First-principles data

formula & system & functional & remark & result \\
\hline
Si–N bond-breaking reaction between HF₂⁻ and Si(NH₂)₂-NH in the Si3N4 model ring Si(NH₂)₂NH(SiH₂NH)₂ under aqueous conditions & associative pathway, 3 additional explicit waters, etchant concentration 1 mol/L & LC-ωPBE-D3(BJ)/SMD//B3LYP-D4 & this method missed its lab check; ωB97M-V's Si-N barriers are far below those from measured etch rates & overall free-energy barrier ΔG‡ (25 °C, largest climb from the reactants or any earlier minimum) 45.2 kJ mol⁻¹; log10 of the Eyring rate constant per bond (s⁻¹) at 25 °C and 1 M etchant 4.9 \\
H₃PO₄-facilitated splitting of the Si(OH)₃-OB(OH)₂ cluster (borosilicate glass model) at its Si-O linkage by a water molecule in aqueous medium & associative pathway, 3 additional explicit waters, etchant concentration 1 mol/L & PBE0-D3(BJ)/SMD//B3LYP-D4 & this method missed its lab check & overall free-energy barrier ΔG‡ (25 °C, largest climb from the reactants or any earlier minimum) 67.8 kJ mol⁻¹; log10 of the Eyring rate constant per bond (s⁻¹) at 25 °C and 1 M etchant 0.9 \\
wet-etch step in which aqueous HF₂⁻ breaks the Si-Sn bond of the SiGeSn cluster model SiF₃-SnH₃ & with 3 extra explicit water molecules and 1 M etchant, via an associative route other than the lowest route identified & r2SCAN-D4/SMD//B3LYP-D4 & this method missed its lab check; rough, as a constrained structure stands in for a saddle & overall free-energy barrier ΔG‡ (25 °C, largest climb from the reactants or any earlier minimum) 23.2 kJ mol⁻¹ \\
aqueous cleavage of the Si-N bond of SiF3-NHSiH3 (a cluster model of silicon nitride) by water (helped by NH4⁺) & associative pathway, 3 additional explicit waters, etchant concentration 1 mol/L & r2SCAN-D4/SMD//B3LYP-D4 & this method missed its lab check; ωB97M-V's Si-N barriers are far below those from measured etch rates & overall free-energy barrier ΔG‡ (25 °C, largest climb from the reactants or any earlier minimum) 29.8 kJ mol⁻¹; log10 of the Eyring rate constant per bond (s⁻¹) at 25 °C and 1 M etchant 7.6 \\